Simulation summary

## Cd2SSe (P3m1), Ga substituting for Cd (next to 1 S and 3 Se), 1 in 16
GGA-PBEsol results
substitution energy: 0.64 eV

## HfSnS4 (Cm)
r2SCAN+D3(BJ)-ATM results
theoretical band gap: 1.36 eV

## trigonal Ga$_2$NAs(11$\bar{2}$0) surface (P3m1), 3.6 Å thick film
GGA-PBEsol results
mean distance to the nearest neighbour: 1.979 Å
distance between the film's outermost nuclei: 2.891 Å
shortest distance between two atoms: 1.839 Å

## orthorhombic Ni$_8$Pt$_2$PdMnFe$_4$ (Fmm2)
GGA-PBEsol results
density of states within about 0.4 eV of the Fermi level: 0.965 states/eV per atom
spin polarisation near the Fermi level: -43.48 %
largest spin moment on one atom: 3.158 μB
energy of mixing from Fe2PdPtNi4 and Fe2MnPtNi4 in the Pmm2 structure: 4.913 meV/atom

## Sn2GeSe6 (P-31m)
LAK results
remark: doubtful: it includes the strain energy of another functional's geometry
formation energy: -0.21 eV per atom

## Mo2RuN3 (Cc)
DFT-LDA results
density of states within about 0.4 eV of the Fermi level: 0.509 states/eV per atom

## monoclinic hafnium titanium molybdenum carbide (Hf$_2$TiMoC$_4$) (C2/m), (010) face, 4.7 Å thick film
GGA-PBEsol results
surface energy: 3.59 J/m²

## hexagonal Rb$_3$B$_2$Ta$_3$O$_{12}$ (P$\bar{6}$2m)
DFT-LDA results
remark: doubtful: it includes the strain energy of another functional's geometry
formation energy: -2.98 eV per atom

## alpha-lithium metaaluminate(10$\bar{1}$0) surface, 8.2 Å thick film
PW91 results
work function: 6.06 eV

## HfZrTi4N6 (C2/m), (100) surface, 9.2 Å film
MACE-MPA-0 (machine-learned potential) results
surface energy: 2.54 J/m²

## monoclinic tantalum tin sulfide (TaSnS$_4$) (P2/m), ultrathin sheet, number of layers: 2
PBE+D3(BJ) results
density of states within about 0.2 eV of the Fermi level: 0.405 states/eV per atom

## trigonal Zn$_2$SeS(11$\bar{2}$0) surface (P3m1), 7.8 Å thick film
r²SCAN results
surface energy: 0.40 J/m²

## RbAuIBr2 (P-1)
r²SCAN results
lattice constant a: 7.499 Å
lattice constant b: 7.697 Å
lattice constant c: 8.344 Å

## Bi3SbSeTe5 (Cm), (010) surface, 4.3 Å film
PBEsol+D3 results
theoretical smallest direct gap: 0.955 eV

## 2H-vanadium(IV) sulfide
PBE+D3(BJ) results
net magnetic moment: 0.26 μB per atom

## rhombohedral cobalt nickel silicide (CoNiSi$_4$) (R$\bar{3}$m), (11$\bar{2}$0) face, 3.7 Å thick film
GGA-PBE results
remark: doubtful: it includes the strain energy of another functional's geometry
surface energy: 1.52 J/m²

## triclinic calcium hafnium zirconium telluride (Ca$_4$Hf$_3$ZrTe$_{12}$) (P$\bar{1}$)
PET-MAD-S 1.6 (machine-learned potential) results
formation energy: -1.28 eV per atom

## half-Heusler PtTiGe(110) surface, 10.5 Å thick film
PW91 results
electron affinity: 4.19 eV

## alpha′-Ag3In (Pm-3m), (111) surface, 12.2 Å film
GGA-PBE results
density of states within about 0.2 eV of the Fermi level: 0.369 states/eV per atom

## copper aluminum sulfide (CuAl$_2$S$_4$), V$_\text{Cu}^{0}$ defect in a sheet, 28-atom supercell, referenced to the pure elements
PET-OMat-S (machine-learned potential) results
formation energy: 0.01 eV

## matlockite-type BaFCl (P4/nmm), neutral Ba vacancy, 24-atom cell
r²SCAN results
net spin moment of the cell: 2 μB
largest spin moment on one atom: 0.283 μB

## orthorhombic CrTaO$_4$ (chromium(III) tantalate) (Cmmm), (010) face, 9.8 Å thick film
PET-OMat-S (machine-learned potential) results
surface energy: 0.62 J/m²

## trigonal Sc$_2$Ge$_2$S$_5$ (P$\bar{3}$m1)
GLLB-SC results
hole mass (harmonic mean over directions): 0.440 m_e

## ScBiFe2O6 (R3), Ni substituting for Fe (3-fold site), 1 in 8
GGA-PBE results
lattice constant a: 5.410 Å
lattice constant c: 13.98 Å
mean distance from the doped site to its 3 nearest neighbours: 1.987 Å
change in volume per atom: -0.923 %

## monoclinic titanium niobium germanide (TiNbGe$_4$) (C2)
r²SCAN results
density of states within about 0.4 eV of the Fermi level: 0.469 states/eV per atom

## Pb2HfTiO6 (Amm2), neutral Hf-on-Pb antisite, 30-atom cell, from the pure elements
GGA-PBEsol results
formation energy: -1.88 eV

## orthorhombic scandium indium nitride (Sc$_4$InN$_5$) (Immm), (010) face, 4.5 Å thick film
GGA-PBEsol results
ionization potential: 3.90 eV

## CdBi2O6 (Pmn21)
mBJ results
hole mass (harmonic mean over directions): 2.268 m_e

## InGaPAs (R3m), neutral As-on-In antisite, 28-atom cell, from the pure elements
GGA-PBE results
formation energy: 1.69 eV

## tetragonal HfZrO$_4$ (hafnium zirconate) (I4$_1$/a), (110) face, 5.4 Å thick film
GGA-PBEsol results
surface energy: 1.77 J/m²

## B2SbAs (P-4m2)
AM05 results
volume: 15.7 Å³ per atom

## monoclinic indium aluminum gallium nitride (InAlGaN$_3$) (Cm)
PBEsol+D3(BJ) results
volume: 12.3 Å³ per atom